{"formula": "unpassivated GaSb(110) surface", "case": "etch step *SbH + HF(g) → F (on 1 Ga) + *SbH-H (HF splitting its H-F bond; once the site has reacted with 1 HF), periodic slab with a lateral area of 1.58 nm²", "xc": "r2SCAN+rVV10", "Sb-H distance at the transition state (a bond that the reaction forms) [Å]": 1.85, "F-H distance at the transition state (a bond that the reaction breaks) [Å]": 1.46, "lower bound on the transition state's imaginary frequency [cm-1]": 622}
{"formula": "hexagonal lanthana", "case": "manganese at the lanthanum position, charge 0, spin 2, about C1 symmetry, nucleus: O with 1 Mn at 1.93 Å and 4 La at 2.72 to 2.89 Å, 1.93 Å from the atom with the most spin", "xc": "DFT-HSE06", "principal ¹⁷O hyperfine value (smallest in size) [MHz]": -2.33, "principal ¹⁷O hyperfine value (middle in size) [MHz]": 5.42, "principal ¹⁷O hyperfine value (largest in size) [MHz]": -5.60, "core-polarization part of the isotropic ¹⁷O hyperfine coupling [MHz]": 0.17}
{"formula": "the reaction BF* + H* → HF* + B* on Rh(100)", "xc": "r2SCAN+rVV10//rev-vdW-DF2", "remark": "the same calculation in rev-vdW-DF2 missed its lab check", "activation barrier from the separately adsorbed reactants [eV]": 2.15}
{"formula": "gas-phase oxidative addition RhCp + PH3 → RhH(PH2)Cp", "xc": "ωB97X-D3(BJ)", "transition-state entropy at 298 K and 1 bar (relative to the separated reactants, triplet path, step 2 of 2) [J/(mol K)]": -136.9, "zero-point contribution to the transition-state enthalpy (relative to the separated reactants, triplet path, step 2 of 2) [kJ/mol]": 2.1}
{"formula": "reaction C2* → 2 C* on Mo/Si-terminated tetragonal MoSi2(110)", "xc": "r2SCAN+rVV10//rev-vdW-DF2", "remark": "the same calculation in rev-vdW-DF2 missed its lab check; a much lower path may exist", "activation barrier from the adsorbed reactant [eV]": 2.24}
{"formula": "C", "sg": "Fd-3m", "case": "O on C's site next to a vacancy of C, in its lowest form at each charge", "xc": "DFT-HSE06", "change in formation energy at a hydrostatic volume change of -1.5% (charge +1, Fermi level at the valence band top) [meV]": 27, "change in formation energy at a hydrostatic volume change of +1.5% (charge +1, Fermi level at the valence band top) [meV]": -40, "change in formation energy at +2% biaxial strain in the (001) plane in the most favourable orientation (charge +1, Fermi level at the valence band top) [meV]": 7, "change in formation energy at -1% strain under uniaxial stress along [110] in the most favourable orientation (charge +1, Fermi level at the valence band top) [meV]": -20, "change in formation energy at +1% strain under uniaxial stress along [110] in the most favourable orientation (charge +1, Fermi level at the valence band top) [meV]": -4}
{"formula": "beta-gallium(III) oxide", "case": "phosphorus at the oxygen position, 3-fold Ga-coordinated O site, mean distance 1.91 Å, total magnetic moment 1 μB for q = 0 and 0 μB for q = -1", "xc": "DFT-r2SCAN", "remark": "one charge is never the lowest (negative U); such barriers missed their lab check, and real ones can be far lower", "classical capture barrier from the configuration-coordinate curves (electron capture at charge 0) [eV]": 0.00, "Marcus capture barrier (electron capture at charge 0) [eV]": 0.00}
{"formula": "gas-phase proton-transfer reaction Al(CH3)2Cl + CH3SH → Al(CH3S)(CH3)Cl + CH4", "xc": "transition-state theory with Eckart tunneling on ωB97M-V//ωB97X-D3(BJ)", "remark": "this method missed its lab check on rates", "log10 of the reaction probability per collision (100 °C, high-pressure limit)": -8.8, "log10 of the reaction probability per collision (200 °C, high-pressure limit)": -8.1, "log10 of the reaction probability per collision (300 °C, high-pressure limit)": -7.6, "log10 of the reaction probability per collision (400 °C, high-pressure limit)": -7.3}
{"formula": "nickel monoaluminide (NiAl)", "sg": "Pm-3m", "case": "helium interstitial, preferred site, He with 1 Ni and 1 Al as neighbors, referenced to gas-phase He", "xc": "DFT-r2SCAN", "remark": "not checked against measurements", "solution energy (without zero-point energy) [eV]": 5.00, "solution energy (with zero-point energy) [eV]": 5.10}
{"formula": "amorphous phase of In-Ga-Zn-O with 1:1:4 cation stoichiometry", "case": "O atom (bonded to 1 In and 3 Zn at 1.96 to 2.17 Å), sample 6, generated by quenching, no defect introduced", "xc": "HSE06 on r2SCAN geometries", "remark": "such values missed their lab check; a learned potential made the glass; the sign means little, as η is near 1", "quadrupole coupling C_Q of ¹⁷O [MHz]": -2.56}
{"formula": "bare rutile TiO2(110)", "case": "etch step SF6(g) → F (on 1 Ti) + SF5 (on 1 O) (SF6 breaking its S-F bond), 1.15 nm² cell", "xc": "r2SCAN+rVV10", "remark": "not checked against measurements; its electronic state is in doubt; sensitive to the slab's thickness; the saddle may be that of another motion", "activation barrier (from the adsorbed state) [eV]": 2.05, "transition-state energy (relative to the separated reactants) [eV]": 1.56, "reverse barrier [eV]": 3.20, "overall barrier (largest rise from any state to a later one) [eV]": 2.05}
{"formula": "antipolar orthorhombic (Pbca) HfO2 with Al on 3.12% of the cation sites and V on 3.12% of the cation sites", "case": "stress-free, one quasi-random Hf30AlVO64 cell", "xc": "r2SCAN+rVV10", "remark": "not checked against measurements", "energy relative to the polar Pca21 phase [meV per formula unit]": -10.6}
{"formula": "hydroxylated (101) face of α-cristobalite SiO2 with 4.9 OH nm⁻² present as single silanols", "case": "band of the symmetric N-C stretch of CH3 bonded to N (mixed with the rock of CH3 bonded to N; Si-N stretch of N bonded to two C and Si; the higher in wavenumber of 2 such; one mode per cell) at the reacting site after the step Hf-O-H* + SiH(NMe2)3 → Hf-O-SiH(NMe2)2* + HNMe2 (earlier: HfCl4 binds at O-H and loses Cl as HCl, then H2O replaces the grafted group's Cl with OH, releasing HCl (three times)), lateral cell size 1.6 nm²", "xc": "r2SCAN+rVV10", "remark": "the product may have lower forms", "mean length of the stretching bonds [Å]": 1.451, "Cartesian force constant between the bond's two atoms (along the bond) [eV/Å²]": 21.2, "share of the named motion in the band [%]": 40}
{"formula": "one Zr atom on free-standing monolayer 1T-TiS2 with one S vacancy in the upper face", "xc": "HSE06+rVV10 on r2SCAN+rVV10 geometries", "remark": "not checked against measurements; the atom pulls one of the sheet's from its place; assumes that the spin changes freely; a lower state that displaces an atom of the sheet isn't counted", "barrier to pass through the sheet from its deepest site [eV]": 1.23}
{"formula": "monoclinic ZrO2", "sg": "P21/c", "case": "Ga on Zr's site next to Ti on Zr's site, charge 0, spin 1/2, about C1 symmetry, nucleus: Ti with 7 O at 1.85 to 2.48 Å, part of the defect, 1.96 Å from the atom with the most spin", "xc": "r2SCAN on HSE06 geometries", "remark": "transition-metal guests' couplings missed their lab check; a lower, rearranged state exists; much of the isotropic part may be the PAW potential's error; the orbital term is left out, and may be large; in a test radical the isotropic part was over 25% off the all-electron value", "isotropic ⁴⁷Ti hyperfine coupling a [MHz]": 6.82}
{"formula": "hydroxyl-covered monoclinic HfO2(-111) with OH densities of 2.3 nm⁻² (terminal) and 2.3 nm⁻² (bridging)", "case": "Cl atom (bonded to Hf; accepting an H bond from O) of intact adsorbed HfCp2Cl2, 0.76 nm⁻² coverage", "xc": "r2SCAN on r2SCAN+rVV10 geometries", "Bader charge of Cl (ground state) [e]": -0.71, "Bader charge of Cl (with the core hole, counting its charge) [e]": 0.02, "adsorbate's gain of Bader electrons with the core hole (which overstates the charge transfer)": 0.11}
{"formula": "AlN(10-10) passivated with one OH group on every outermost Al and one H atom on every outermost N", "case": "band of the O-H stretch of weakly hydrogen-bonded OH bonded to Al (3 modes per cell) at the reacting site before the step O-H* + Hf(NMe2)4 → O-Hf(NMe2)3* + HNMe2, lateral cell size 0.9 nm²", "xc": "DFT-PBEsol", "harmonic wavenumber (intensity-weighted mean) [cm-1]": 3616}
{"formula": "first transition state in the aqueous cleavage of the Si-O bond of Si(OH)3-OH by water", "case": "1 further explicit water, in pure water, associative path; at this point: Si-O forms", "xc": "ωB97M-V/SMD//B3LYP-D4", "Si-O Wiberg bond order (bond to the leaving group)": 0.69, "intrinsic atomic orbital charge on the central Si [e]": 1.90, "intrinsic atomic orbital charge on the leaving O [e]": -0.90, "Si-O Wiberg bond order (forming bond)": 0.24}
{"formula": "intermediate of the gas-phase ligand exchange Cu(P(CH3)3)Cp + AlCl3 → Cu(P(CH3)3)Cl + AlCpCl2", "case": "S = 0, new bonds formed and old bonds not yet broken", "xc": "PBE0-D3(BJ)//ωB97X-D3(BJ)", "remark": "not checked against measurements", "enthalpy at 298 K relative to the separated reactants [kJ/mol]": -146.6}
{"formula": "shorted capacitor of tetragonal (P4mm) PbZr0.5Ti0.5O3 (001) between Ru(0001) electrodes", "case": "11 cation planes thick, ending in PbO, ordered alloy, hcp Ru strained to fit the film, single domain", "xc": "r2SCAN+rVV10", "remark": "this method missed its lab check; an interface reacted; includes any change in the interface's bonding", "change in the electron barrier on polarization switching (pointing away from the electrode minus toward it) [eV]": -0.66, "effective screening length [Å]": -0.031}
{"formula": "rutile stannic oxide", "case": "defect pair of aluminum at the tin position and aluminum at the tin position, lowest-energy configuration for each charge state", "xc": "HSEsol", "remark": "not checked against measurements", "transition level above valence band (0/-1) [eV]": 0.54, "pressure coefficient of the transition level's height above the valence band (0/-1) [meV/GPa]": -5, "pressure coefficient of the transition level's depth below the conduction band (0/-1) [meV/GPa]": 58}
{"formula": "low-density non-crystalline InGaZnO4 (mass density 5.53 g/cm³)", "case": "O atom (of a hydroxyl; neighbours In at 2.09 Å (which has 5 O), In at 2.18 Å (5 O); H at 0.968 Å; 0.97 Å from the defect) at interstitial H (charge +1; as a hydroxyl; nearest metals In at 2.5 Å, In at 2.6 Å, Ga at 2.9 Å, In at 3.2 Å and In at 3.5 Å)", "xc": "r2SCAN ΔSCF", "remark": "a learned potential made the glass; without the cell's charged background, about 0.2 eV higher per unit of positive charge", "core-level O 1s binding-energy shift (relative to its element's mean in the defect-free film) [eV]": 1.68}
{"formula": "perovskite-type BaZrO3 with 2 Ga on the Zr sublattice and 1 vacancy on the O sublattice per 8 formula units", "case": "minimum-energy configuration among those tried, full stress relaxation, space group 38, pseudocubic axes a ≤ b ≤ c", "xc": "DFT-PBEsol", "remark": "not checked against measurements", "lattice constant a [Å]": 4.114, "lattice constant b [Å]": 4.114, "lattice constant c [Å]": 4.171, "volume per formula unit [Å³]": 70.61, "mean bond angle at the anions that join octahedra [degrees]": 170.3, "largest deviation of a cell angle from 90° [degrees]": 0.1}
{"formula": "N replacing O near the interface of SiO2 on the polar Al0.25Ga0.75N surfaces", "case": "5.6 Å into the a-SiO2 layer from interface 1 with the (0001) metal face of Al0.25Ga0.75N, bonded to 2 Si", "xc": "DFT-r2SCAN", "remark": "one site in one model; the same calculation in HSE06 missed its lab check", "transition level above valence band of Al0.25Ga0.75N (0/-1) [eV]": 1.98}